* Hf5H4S2 (I4/mmm, No. 139): r²SCAN compression modulus 117 GPa
* B20 OsSi, (110) face: r²SCAN work function φ 5.34 eV
* K2Cu2ThS4 (C2/m, No. 12): r²SCAN atomic volume 23.2 Å3/atom
* BaRh3O6 (Cmcm): r²SCAN elastic shear modulus 45 GPa, Young modulus 118 GPa
* ζ-V2O5: r2SCANh net magnetization 0.00 μB/atom
* RbNbO3 (P4mm, No. 99): r2SCAN+rVV10 ΔEf -2.76 eV per atom
* calcite LuBO3 (R-3c, No. 167): r²SCAN hole self-trapping energy 0.53 eV, depth of the hole polaron level 1.57 eV
* Cs2Na2SnSi11As10P2 (P1): r²SCAN atomic volume 27.9 Å3/atom
* Zr2CO (R-3m, No. 166): r²SCAN mass per unit volume 6.91 g/cm^3, energy relative to competing phases 26 meV/atom, electronic density of states at the Fermi level N(EF) 0.26 per eV per atom
* Ac2Te2O7 (Fd-3m, No. 227): r²SCAN mass per unit volume 7.69 g/cm^3, energy relative to competing phases 220 meV/atom, cohesive energy 5.05 eV per atom
* Hf12PbGe4C6Bi (P-6, No. 174): r²SCAN elastic shear modulus 93 GPa, Young modulus 231 GPa
* ThP2O7 (R-3, No. 148): r²SCAN atomic volume 17.4 Å3/atom
* Li2BeO2 (Pna2_1, No. 33), V(O) (q = 0), O-rich limit: r²SCAN defect formation enthalpy ΔHf 7.47 eV
* CuPt-ordered In2SbAs (R3m): r2SCAN+rVV10 atomic volume 31.4 Å3/atom
* Pb6Y2HfSn2Te13 (P-1, No. 2), (10-1) face: r2SCAN+rVV10 γ_surf 0.40 J/m²
* Hf3N4 (P21/m): r²SCAN net magnetization 0.00 μB/atom